Simulation summary

crystal; symmetry; theory; remark; result
rhombohedral SrAu₄P₂; R3̄m; HSE06; -; volume per atom 19.9 Å3/atom
tetragonal KSr₂Ca₃; P4/mmm; MS-PBEl; doubtful: it includes the strain energy of another functional's geometry; E_form 0.10 eV/atom